Computed values

transition-state theory on r2SCAN+rVV10 gives the reaction O-H* + MoCl5 → O-MoCl4* + HCl at a full inhibitor layer of 3-hexyne (bound by hexyne + H* → C6H11*; 2.7 per nm²), less one molecule per cell, on amorphous TiO2 with 4.1 OH per nm² (1.46 nm² cell, gas at 10 Pa) (remark: not checked against measurements; an unconfirmed saddle; its electronic state is in doubt; one patch of a glass that a learned potential made; the separated products may be too high; with estimated vibrations) a log10 of the net rate per site in s⁻¹, ignoring competing reactions (250 °C) of 2.4, a log10 of the net rate per site in s⁻¹, ignoring competing reactions (400 °C) of 2.6 and a log10 of the net rate per site in s⁻¹, ignoring competing reactions (550 °C) of 2.2.
HSE06 ΔSCF on r2SCAN+rVV10 geometries gives a Se atom (bonded to 2 C) of gaseous diethylselenium (SeEt2) (free molecule) (remark: its lab check passed, but lacked some of these elements; its calibration, in a metal, may not carry over) a core-level Se 3d5/2 binding energy (from the vacuum level, calibrated to one measured line) of 60.80 eV.
PW6B95-D3(BJ)//ωB97X-D3(BJ) gives the gas-phase ligand-exchange reaction WOCl₄ + SiH₂I₂ → WOCl₃I + SiH₂ClI (remark: not checked against measurements) a reaction enthalpy at 298 K of -6.4 kJ/mol.
r2SCAN+rVV10 gives the reaction MoOF4 → MoOF3* + F* on NH₂/NH-terminated amorphous Si₃N₄ (4.3 NH₂/nm², 4.3 NH/nm²) (simulation cell cross-section 1.16 nm²) (remark: this method missed its lab check on barriers; its edge-sharing tetrahedra may be unusually reactive; one patch of a glass that a learned potential made; the slab has a lower form) a transition-state energy (relative to the separated reactants) of -0.46 eV.
ωB97X-D3(BJ) predicts that gaseous Mo(tBu)F5⁺ (doublet, in loosely held pieces, cation of: (tert-butyl)pentafluoromolybdenum) has a shortest Mo-C distance of 3.997 Å and a shortest Mo-F distance of 1.785 Å.
harmonic transition-state theory on RPBE//rev-vdW-DF2 predicts that the IrSi(011) surface reaction cyclo[CH₂CH₂CH₂CH₂CH₂CH₂CHCH]* → cyclo[CH₂CH₂CH₂CHCH₂CH₂CHCH]* + H* (silicon termination, unit cell with b < a < c) has a log10 of the forward rate constant in s⁻¹ (200 °C) of -8.8, a log10 of the forward rate constant in s⁻¹ (300 °C) of -5.1, a log10 of the forward rate constant in s⁻¹ (400 °C) of -2.4, a log10 of the backward rate constant in s⁻¹ (300 °C, per site at unit coverages) of -3.7 and a log10 of the reaction probability per collision from the gas (300 °C) of -23.0.
r²SCAN gives wz-GaN with a cation-site Er concentration of 25% (zero stress, one Ga₃₆Er₁₂N₄₈ SQS supercell, coherent switching path through the planar layered-hexagonal structure) (remark: not checked against measurements) a switching barrier of 317.0 meV per formula unit, an energy of the reversed state relative to the start, with the dopants left in place of 8.4 meV per formula unit and a spontaneous polarization (half the charge switched along c) of 114.6 μC/cm².
CCSD(T)//PBE0-D3(BJ) predicts that the gas-phase reaction Ti(NMe2)3(OtBu) → Ti(NMe2)3 + OtBu (remark: not checked against measurements) has a bond dissociation enthalpy at 298 K of 472.4 kJ/mol.